{"formula": "CsYbSe2", "sg": "No. 194", "case": "T/K = 300", "xc": "r2SCAN+rVV10", "phonon thermal conductivity in the a direction inside one 100 nm grain [W/mK]": 2.3, "κL ∥ b (within one 100 nm grain) [W/mK]": 2.3, "grain-interior phonon thermal conductivity parallel to c at 100 nm grain size [W/mK]": 1.4}
{"formula": "CdInSbTe", "sg": "No. 160", "case": "T/K = 600", "xc": "r2SCAN+rVV10", "phonon thermal conductivity in the a direction inside one 100 nm grain [W/mK]": 1.5, "κL ∥ b (within one 100 nm grain) [W/mK]": 1.5, "grain-interior phonon thermal conductivity parallel to c at 100 nm grain size [W/mK]": 1.3}
{"formula": "K3VBr6", "sg": "No. 167", "case": "T/K = 300", "xc": "r2SCAN+U+rVV10", "phonon thermal conductivity in the a direction inside one 100 nm grain [W/mK]": 0.51, "κL ∥ b (within one 100 nm grain) [W/mK]": 0.51, "grain-interior phonon thermal conductivity parallel to c at 100 nm grain size [W/mK]": 0.36}
{"formula": "SrRh2(P2O7)2", "sg": "No. 2", "case": "T/K = 300", "xc": "r2SCAN meta-GGA", "phonon thermal conductivity in the a direction inside one 100 nm grain [W/mK]": 2.6, "κL ∥ b (within one 100 nm grain) [W/mK]": 2.8, "grain-interior phonon thermal conductivity parallel to c at 100 nm grain size [W/mK]": 2.2}
{"formula": "Ca2Si9B36C", "sg": "No. 8", "case": "T/K = 600", "xc": "r2SCAN meta-GGA", "remark": "metallic, and in good metals electrons carry most of the heat; the lattice part leaves out scattering by electrons, so may be too high", "phonon thermal conductivity in the a direction inside one 100 nm grain [W/mK]": 6.5, "κL ∥ b (within one 100 nm grain) [W/mK]": 6.0, "grain-interior phonon thermal conductivity parallel to c at 100 nm grain size [W/mK]": 6.8}
{"formula": "MgCdTeSe", "sg": "No. 160", "case": "T/K = 300", "xc": "r2SCAN+rVV10", "phonon thermal conductivity in the a direction inside one 100 nm grain [W/mK]": 4.3, "κL ∥ b (within one 100 nm grain) [W/mK]": 4.3, "grain-interior phonon thermal conductivity parallel to c at 100 nm grain size [W/mK]": 2.3}
{"formula": "FeTa2S6", "sg": "Cm", "case": "at 300 K", "xc": "r2SCAN+rVV10", "phonon thermal conductivity in the a direction inside one 100 nm grain [W/mK]": 13, "κL ∥ b (within one 100 nm grain) [W/mK]": 12, "grain-interior phonon thermal conductivity parallel to c at 100 nm grain size [W/mK]": 2.0}
{"formula": "MgIn2Te4", "sg": "No. 82", "case": "T/K = 600", "xc": "r2SCAN+rVV10", "phonon thermal conductivity in the a direction inside one 100 nm grain [W/mK]": 0.90, "κL ∥ b (within one 100 nm grain) [W/mK]": 0.90, "grain-interior phonon thermal conductivity parallel to c at 100 nm grain size [W/mK]": 1.1}
{"formula": "BaMn(BO3)2", "sg": "No. 148", "case": "T/K = 300", "xc": "r2SCAN+U", "phonon thermal conductivity in the a direction inside one 100 nm grain [W/mK]": 5.8, "κL ∥ b (within one 100 nm grain) [W/mK]": 5.8, "grain-interior phonon thermal conductivity parallel to c at 100 nm grain size [W/mK]": 1.7}
{"formula": "Cs2CuNbSe4", "sg": "Fddd", "case": "at 300 K", "xc": "r2SCAN+rVV10", "phonon thermal conductivity in the a direction inside one 100 nm grain [W/mK]": 1.4, "κL ∥ b (within one 100 nm grain) [W/mK]": 0.49, "grain-interior phonon thermal conductivity parallel to c at 100 nm grain size [W/mK]": 0.26}
{"formula": "Al8C3N4", "sg": "No. 166", "case": "T/K = 600", "xc": "r2SCAN meta-GGA", "remark": "metallic, and in good metals electrons carry most of the heat; the lattice part leaves out scattering by electrons, so may be too high", "phonon thermal conductivity in the a direction inside one 100 nm grain [W/mK]": 18, "κL ∥ b (within one 100 nm grain) [W/mK]": 18, "grain-interior phonon thermal conductivity parallel to c at 100 nm grain size [W/mK]": 9.1}
{"formula": "AlPoBr", "sg": "P21/c", "case": "at 300 K", "xc": "r2SCAN+rVV10", "phonon thermal conductivity in the a direction inside one 100 nm grain [W/mK]": 0.39, "κL ∥ b (within one 100 nm grain) [W/mK]": 1.3, "grain-interior phonon thermal conductivity parallel to c at 100 nm grain size [W/mK]": 0.87}
{"formula": "SmNbO4", "sg": "C2/c", "case": "at 600 K", "xc": "r2SCAN meta-GGA", "phonon thermal conductivity in the a direction inside one 100 nm grain [W/mK]": 2.2, "κL ∥ b (within one 100 nm grain) [W/mK]": 1.8, "grain-interior phonon thermal conductivity parallel to c at 100 nm grain size [W/mK]": 2.3}
{"formula": "TlFeSe2", "sg": "C2/m", "case": "at 300 K", "xc": "r2SCAN+rVV10", "phonon thermal conductivity in the a direction inside one 100 nm grain [W/mK]": 0.26, "κL ∥ b (within one 100 nm grain) [W/mK]": 1.3, "grain-interior phonon thermal conductivity parallel to c at 100 nm grain size [W/mK]": 0.25}
{"formula": "YMgScSe4", "sg": "Imma", "case": "at 300 K", "xc": "r2SCAN+rVV10", "phonon thermal conductivity in the a direction inside one 100 nm grain [W/mK]": 3.0, "κL ∥ b (within one 100 nm grain) [W/mK]": 3.1, "grain-interior phonon thermal conductivity parallel to c at 100 nm grain size [W/mK]": 2.8}
{"formula": "alpha-NaFeO2", "case": "T/K = 300", "xc": "r2SCAN+U", "phonon thermal conductivity in the a direction inside one 100 nm grain [W/mK]": 10, "κL ∥ b (within one 100 nm grain) [W/mK]": 10, "grain-interior phonon thermal conductivity parallel to c at 100 nm grain size [W/mK]": 4.6}